According to r2SCAN+U, VCr2MnO6 [P1] has a shear modulus G of 92.7 GPa, a Young's modulus of 242 GPa, a Poisson ratio (ν) of 0.30, a crystallographic density Dx of 5.04 g/cm³, a bulk modulus of 205 GPa and a universal anisotropy of 0.06. According to r2SCAN meta-GGA, Ga4MgLa5 [P4/mmm] has a calculated electronic band gap of 0.0 eV. According to r2SCAN+U, RuCoLaO6 [P312] has a zz component of the O electric-field-gradient tensor in its principal axis system of -4.44 ×10²¹ V/m², a ηQ(O) of 0.53, a size of the O NMR quadrupolar coupling CQ of 2.75 MHz and a max. NQR freq. (O) of 0.786 MHz. According to HSE06 hybrid DFT, K2CsAt3 [P-3m1] has a calculated smallest direct gap of 3.95 eV, a calculated Eg (with SOC) of 3.04 eV and a calculated smallest same-k valence-to-conduction gap with SOC of 3.04 eV. At the r2SCAN+rVV10 level, Bi3YLa2 [Immm] shows a shear modulus G of 32.0 GPa, a Young's modulus of 80.4 GPa, a Poisson ratio (ν) of 0.26, a crystallographic density Dx of 7.94 g/cm³, a bulk modulus of 55.0 GPa and a universal anisotropy of 1.5. According to r2SCAN+U, InCuTlF6 [Imma] has a Tl 6s electron count per atom (filled states) of 1.9, a thallium 6s band centre (filled states only, valence band top at zero) of -2.37 eV, a Tl 6p electron count per atom (filled states) of 0.3, a thallium 6p band centre (filled states only, valence band top at zero) of -2.82 eV, a Cu 3d electron count per atom (filled states) of 9.1 and a copper 3d band centre (filled states only, valence band top at zero) of -2.91 eV. At the r2SCAN meta-GGA level, Mg3PtO2(BO3)2 [C2/m] shows a zz component of the B electric-field-gradient tensor in its principal axis system of 2.73 ×10²¹ V/m², a ηQ(B) of 0.63, a size of the B NMR quadrupolar coupling CQ of 2.68 MHz and a max. NQR freq. (B) of 1.42 MHz. At the r2SCAN+rVV10 level, C25H30Cl2FeN6O8 [P1] shows a H–C nearest-neighbor distance of 1.08 Å, a N–C nearest-neighbor distance of 1.15 Å, a C–C nearest-neighbor distance of 1.38 Å, an O–Cl nearest-neighbor distance of 1.44 Å and a N–Fe nearest-neighbor distance of 1.88 Å. According to r2SCAN meta-GGA, AuMg2Ba8 [C2/m] has an elastic stiffness constant C11 of 20.4 GPa, an elastic stiffness constant C12 of 9.0 GPa, an elastic stiffness constant C13 of 9.2 GPa, an elastic stiffness constant C22 of 21.6 GPa, an elastic stiffness constant C23 of 7.2 GPa and an elastic stiffness constant C33 of 23.4 GPa. According to r2SCAN+rVV10 shifted to the HSE06 gap, Al2MgTeSe3 [P1] has a photon energy at which the direct absorption coefficient reaches 1 μm⁻¹ of 3.54 eV, a calculated absorption onset energy minus bandgap of 0.38 eV, a photon energy at which the direct absorption coefficient reaches 10 μm⁻¹ of 4.05 eV, a coefficient of direct absorption for 589 nm light of 0.00 per μm and a theoretical maximum power conversion efficiency of a 0.5 μm thick solar cell from direct absorption of 1.3 %. According to r2SCAN meta-GGA, Sn2Ga [R-3m] has an interband imaginary permittivity ε″ at 0.5 eV of 58, an interband imaginary permittivity ε″ at 0.75 eV of 25, an interband imaginary permittivity ε″ at 1 eV of 20, an interband imaginary permittivity ε″ at 1.25 eV of 29, an interband imaginary permittivity ε″ at 1.5 eV of 43 and an interband imaginary permittivity ε″ at 2 eV of 41. According to r2SCAN meta-GGA, Nb2CoB2 [Immm] has a Bader partial charge averaged over Nb sites of 1.22 e, a Bader partial charge averaged over Co sites of -0.41 e and a Bader partial charge averaged over B sites of -1.02 e.